compound	case	method	remark	result
clean c-TaN(100), distorted	full inhibitor layer of (dimethylamino)trimethylsilane (bound by SiMe3(NMe2) → SiC5H14N* + ½ H2), 1.54 nm² cell, 1.9 molecules per nm²	r2SCAN+rVV10	its electronic state is in doubt	mean length of the C-Ta bonds to the surface 2.24 Å; mean length of the N-Ta bonds to the surface 2.42 Å; mean Bader charge of a molecule's largest adsorbed fragment -0.57 e; change in the cell's dipole moment from the uninhibited surface (positive if its positive end points outward) 0.69 e Å
β-Si3N4(0001) with Cl and NH coverages of 6.0 and 6.0 nm⁻²	MoF6 adsorbed, 1.50 nm² cell	optB88-vdW//r2SCAN+rVV10	not checked against measurements	molecular adsorption energy (negative if bound) -0.30 eV
Si(100)-(2×1), with one NH2 and one H on each dimer, and every NH2 on the same side of the row	reaction Si-H* + HfCp(NMe2)3 → Si-Hf(C5H5)(NMe2)2* + HNMe2 (HfCp(NMe2)3 = (cyclopentadienyl)tris(dimethylamido)hafnium), 1.18 nm² cell	r2SCAN+rVV10	-	length of the new Hf-Si bond in the product 2.84 Å
bare TiN(100) surface	reaction [C6H6N]* + Ru(chd)(CO)3 → [C6H6N]Ru(chd)(CO)2* + CO (Ru(chd)(CO)3 = tricarbonyl(1,3-cyclohexadiene)ruthenium) at a full inhibitor layer of aniline (bound by aniline → C6H6N* + ½ H2; 4.5 per nm²), 1.78 nm² cell, gas at 10 Pa	transition-state theory on optB88-vdW//r2SCAN+rVV10	not checked against measurements; from a constrained structure, not a true saddle; with estimated vibrations	log10 of the rate constant of the reaction from the adsorbed state in s⁻¹ (250 °C) -34.6
a-HfO2 slab with 6.7 surface OH per nm²	H2O adsorbed on a full inhibitor layer of ethanethiol (bound by EtSH + OH* → C2H5S* + H2O; 3.3 per nm²), 1.19 nm² cell	r2SCAN+rVV10	one patch of a glass that a learned potential made; the reference surface relaxed to a lower form	harmonic entropy of adsorption (250 °C, 1 bar) -143 J/(mol K)
Ru(0001) (clean surface)	reaction [C8H17S]* + Hf(NMe2)4 → NMe2* + [C8H17S]Hf(NMe2)3 (Hf(NMe2)4 = tetrakis(dimethylamido)hafnium) at a full inhibitor layer of 1-octanethiol (bound by OctSH → C8H17S* + ½ H2; 5.7 per nm²), 1.57 nm² cell, gas at 10 Pa	transition-state theory on r2SCAN+rVV10	not checked against measurements; an inhibitor lifts off the surface, over an unknown barrier; from a constrained structure, not a true saddle; with estimated vibrations	log10 of the prefactor of the reaction from the adsorbed state in s⁻¹ (250 °C) 8.6; log10 of the rate constant of the reaction from the adsorbed state in s⁻¹ (250 °C) -67.8
methylated amorphous SiO2 (a model of SiOCH), with 2.8 Si-CH3 and 1.4 OH per nm²	reaction AlH3(NMe3) → AlH3* + NMe3 (AlH3(NMe3) = trihydrido(trimethylamine)aluminium) at a full inhibitor layer of (dimethylamino)trimethylsilane (bound by SiMe3(NMe2) + H* → SiC3H9* + C2H7N; 0.7 per nm²), 1.45 nm² cell, gas at 10 Pa	transition-state theory on ωB97M-V//r2SCAN+rVV10	not checked against measurements; no saddle was found; one patch of a glass that a learned potential made; the products lie above the transition state; the slab may have a lower form; with estimated vibrations	log10 of the reaction probability per collision (250 °C) -7.5
amorphous MoO3 with 4.1 OH per nm² (a model of molybdenum's native oxide), carrying the product of Mo(cht)(CO)3 → Mo(cht)(CO)2* + CO	H2 adsorbed, 1.46 nm² cell	HSE06-D3(BJ)//r2SCAN+rVV10	not checked against measurements; one patch of a glass that a learned potential made; the precursor's own reaction is doubtful; the reference surface relaxed to a lower form	molecular adsorption energy (negative if bound) -0.32 eV
W(110) (clean surface)	reaction TaCl5 → TaCl4* + Cl* at a full inhibitor layer of butanethiol (bound by BuSH → C4H9S* + ½ H2; 6.1 per nm²), 1.48 nm² cell	rev-vdW-DF2//r2SCAN+rVV10	not checked against measurements; a higher saddle may lie on the way; an unconfirmed saddle; the inhibitors move aside, over an unknown barrier	transition-state energy (relative to the separated reactants) 2.42 eV; activation barrier (from the adsorbed state) 3.02 eV
Cu(100) (clean surface)	tricarbonyl(trimethylenemethane)ruthenium adsorbed on a full inhibitor layer of aniline (bound by aniline → C6H6N* + ½ H2; 3.9 per nm²), less one molecule per cell,, 1.01 nm² cell	transition-state theory on r2SCAN+rVV10	not checked against measurements; with estimated vibrations	Arrhenius activation energy of molecular desorption (250 °C) 0.54 eV; log10 of the prefactor of molecular desorption in s⁻¹ (250 °C) 17.6; log10 of the rate constant of molecular desorption in s⁻¹ (150 °C) 11.0; log10 of the rate constant of molecular desorption in s⁻¹ (250 °C) 12.3
bare C54-phase TiSi2(001)	reaction Hf(NMe2)4 → C8H23HfN4* + H* (by C-H scission; Hf(NMe2)4 = tetrakis(dimethylamido)hafnium) at a full inhibitor layer of trimethoxy(propyl)silane (bound by Si(nPr)(OMe)3 → SiC5H13O2* + CH3O*; 1.3 per nm²), 1.57 nm² cell, gas at 10 Pa	transition-state theory on optB88-vdW//r2SCAN+rVV10	not checked against measurements; an unconfirmed saddle; assumes that the H is carried off; the slab has a lower form; with estimated vibrations	log10 of the net rate per site in s⁻¹, ignoring competing reactions (150 °C) -6.5; log10 of the net rate per site in s⁻¹, ignoring competing reactions (250 °C) -6.7; log10 of the net rate per site in s⁻¹, ignoring competing reactions (350 °C) -6.8
Mo(110) (clean surface)	reaction [C6H12BO2]* + MoCl5 → Cl* + [C6H12BO2]MoCl4* at a full inhibitor layer of pinacolborane (bound by HBpin → BC6H12O2* + ½ H2; 2.6 per nm²), 1.54 nm² cell, gas at 10 Pa	transition-state theory on rev-vdW-DF2//r2SCAN+rVV10	not checked against measurements; each molecule is taken to wait as the bound ion; from a constrained structure, not a true saddle; the top is only an upper limit; the top may be a constrained point on the way into the layer; with estimated vibrations	log10 of the reaction probability per collision (400 °C) -2.5
H-terminated Si0.5Ge0.5(100)-(2×1) (one H per dimer atom)	tetrakis(ethylmethylamido)hafnium adsorbed, 1.22 nm² cell, gas at 10 Pa	transition-state theory on optB88-vdW//r2SCAN+rVV10	not checked against measurements; crowded by its periodic images; one random arrangement of the alloy	log10 of the equilibrium fractional coverage by the intact molecule, ignoring reactions (250 °C) -5.7